[HSE06 on r2SCAN geometries] amorphous phase of In-Ga-Zn-O with 5:1:3 cation stoichiometry, O atom (bonded to 2 In and 2 Zn; 2.65 Å from the defect) at interstitial H (charge -1; as H on metal; nearest metals In at 2.0 Å, In at 2.0 Å, Zn at 2.6 Å, Zn at 3.0 Å and Ga at 3.2 Å) (remark: such values missed their lab check; a learned potential made the glass; usually not the lowest form at this charge): quadrupole coupling C_Q of ¹⁷O = -0.85 MHz
[LAK on r2SCAN geometries] amorphous indium-gallium oxide (1:2 In:Ga), O atom (bonded to 3 Ga; 3.79 Å from the defect) at an O vacancy holding one H (charge -1; as H on metal; the missing O was bonded to 1 In and 2 Ga; nearest metals Ga at 1.6 Å, In at 1.7 Å, Ga at 2.1 Å, Ga at 3.2 Å and Ga at 3.8 Å) (remark: such values missed their lab check; a learned potential made the glass; metals trap two of the electrons, and in HSE06 such forms are almost never as stable as charge +1): quadrupole coupling C_Q of ¹⁷O = 6.18 MHz
[HSE06 on r2SCAN geometries] amorphous phase of In-Ga-Zn-O with 4:1:1 cation stoichiometry, O atom (bonded to 3 In and 1 Zn at 2.09 to 2.48 Å), quenched structure 5, no defects (remark: such values missed their lab check; a learned potential made the glass): quadrupole coupling C_Q of ¹⁷O = -3.29 MHz
[r²SCAN] amorphous phase of In-Ga-Zn-O with 1:3:6 cation stoichiometry, O atom (bonded to 2 Ga and 2 Zn at 1.89 to 2.18 Å), quenched structure 6, no defects (remark: such values missed their lab check; a learned potential made the glass): quadrupole coupling C_Q of ¹⁷O = -1.68 MHz, field-gradient asymmetry η = 0.47
[LAK on r2SCAN geometries] amorphous phase of In-Ga-Zn-O with 2:3:1 cation stoichiometry, O atom (bonded to 1 In and 2 Ga; 3.92 Å from the defect) at an O vacancy holding one H (charge -1; as H on metal; the missing O was bonded to 3 In; nearest metals In at 1.8 Å, In at 2.3 Å, In at 2.5 Å, Zn at 2.9 Å and Ga at 3.0 Å) (remark: such values missed their lab check; a learned potential made the glass; metals trap two of the electrons, and in HSE06 such forms are almost never as stable as charge +1; the sign means little, as η is near 1): quadrupole coupling C_Q of ¹⁷O = 4.50 MHz
[HSE06 on r2SCAN geometries] amorphous gallium-zinc oxide (1:1 Ga:Zn), O atom (bonded to 1 Ga and 3 Zn; 3.70 Å from the defect) at interstitial H (charge +1; as a hydroxyl; nearest metals Ga at 2.3 Å, Zn at 2.4 Å, Zn at 2.5 Å, Ga at 2.7 Å and Ga at 2.8 Å) (remark: such values missed their lab check; a learned potential made the glass): quadrupole coupling C_Q of ¹⁷O = 1.18 MHz
[r²SCAN] amorphous Ga2O3, O atom (bonded to 3 Ga at 1.86 to 2.03 Å), quenched structure 6, no defects (remark: such values missed their lab check; a learned potential made the glass): quadrupole coupling C_Q of ¹⁷O = 4.02 MHz, field-gradient asymmetry η = 0.46
[r²SCAN] amorphous gallium-zinc oxide (1:5 Ga:Zn), O atom (bonded to 4 Zn; 3.81 Å from the defect) at interstitial H (charge -1; as a hydroxyl; nearest metals Ga at 2.4 Å, Zn at 2.4 Å, Zn at 2.8 Å, Zn at 3.0 Å and Zn at 3.1 Å) (remark: such values missed their lab check; a learned potential made the glass; metals trap two of the electrons, and in HSE06 such forms are almost never as stable as charge +1; includes a lasting rearrangement of the glass; the sign means little, as η is near 1): quadrupole coupling C_Q of ¹⁷O = 2.43 MHz, field-gradient asymmetry η = 0.94
[LAK on r2SCAN geometries] amorphous In-Zn oxide (In:Zn = 1:5), O atom (bonded to 4 Zn; 3.93 Å from the defect) at interstitial H (charge +1; as a hydroxyl; nearest metals Zn at 2.4 Å, Zn at 2.4 Å, Zn at 2.6 Å, Zn at 2.6 Å and In at 2.7 Å) (remark: such values missed their lab check; a learned potential made the glass): quadrupole coupling C_Q of ¹⁷O = 2.67 MHz
[HSE06 on r2SCAN geometries] amorphous indium-gallium oxide (1:5 In:Ga), O atom (bonded to 1 In and 2 Ga at 1.85 to 2.22 Å), quenched structure 8, no defects (remark: such values missed their lab check; a learned potential made the glass): quadrupole coupling C_Q of ¹⁷O = -5.51 MHz
[LAK on r2SCAN geometries] amorphous phase of In-Ga-Zn-O with 1:3:2 cation stoichiometry, O atom (bonded to 2 Ga and 1 Zn; 3.89 Å from the defect) at interstitial H (charge -1; as H on metal; nearest metals Ga at 1.6 Å, Zn at 2.3 Å, Zn at 2.4 Å, Ga at 2.7 Å and Zn at 3.1 Å) (remark: such values missed their lab check; a learned potential made the glass; usually not the lowest form at this charge): quadrupole coupling C_Q of ¹⁷O = 4.37 MHz
[LAK on r2SCAN geometries] amorphous phase of In-Ga-Zn-O with 3:1:1 cation stoichiometry, O atom (bonded to 3 In; 3.78 Å from the defect) at interstitial H (charge -1; as H on metal; nearest metals In at 1.8 Å, In at 2.3 Å, In at 2.7 Å, In at 3.0 Å and Ga at 3.2 Å) (remark: such values missed their lab check; a learned potential made the glass; usually not the lowest form at this charge): quadrupole coupling C_Q of ¹⁷O = 5.22 MHz
[r²SCAN] amorphous In2O3, O atom (bonded to 4 In; 3.49 Å from the defect) at an O vacancy holding two H (charge 0; as two H on metals; the missing O was bonded to 4 In; nearest metals In at 2.1 Å, In at 2.2 Å, In at 2.4 Å, In at 2.9 Å and In at 3.9 Å) (remark: such values missed their lab check; a learned potential made the glass): quadrupole coupling C_Q of ¹⁷O = 2.64 MHz, field-gradient asymmetry η = 0.75
[r²SCAN] amorphous phase of In-Ga-Zn-O with 2:1:3 cation stoichiometry, O atom (bonded to 1 In, 1 Ga and 2 Zn; 2.98 Å from the defect) at an O vacancy (charge +2; the missing O was bonded to 3 In and 1 Zn; nearest metals In at 2.2 Å, Zn at 2.4 Å, In at 2.4 Å, In at 2.5 Å and Zn at 2.8 Å) (remark: such values missed their lab check; a learned potential made the glass): quadrupole coupling C_Q of ¹⁷O = -2.40 MHz, field-gradient asymmetry η = 0.35
[HSE06 on r2SCAN geometries] amorphous indium-zinc oxide (1:3 In:Zn), O atom (bonded to 1 In and 2 Zn; to 1 In and 3 Zn without the defect; 2.67 Å from the defect) at interstitial H (charge +1; as a hydroxyl; nearest metals Zn at 2.4 Å, Zn at 2.4 Å, Zn at 2.5 Å, Zn at 2.5 Å and In at 3.0 Å) (remark: such values missed their lab check; a learned potential made the glass; includes a lasting rearrangement of the glass; the sign means little, as η is near 1): quadrupole coupling C_Q of ¹⁷O = -3.71 MHz
[r²SCAN] amorphous In-Ga-Zn oxide (In:Ga:Zn = 2:1:2), O atom (bonded to 1 In, 1 Ga and 2 Zn; 3.87 Å from the defect) at interstitial H (charge +1; as a hydroxyl; nearest metals Zn at 2.5 Å, Ga at 2.5 Å, Zn at 2.5 Å, In at 2.7 Å and In at 2.7 Å) (remark: such values missed their lab check; a learned potential made the glass; includes a lasting rearrangement of the glass): quadrupole coupling C_Q of ¹⁷O = 2.52 MHz, field-gradient asymmetry η = 0.63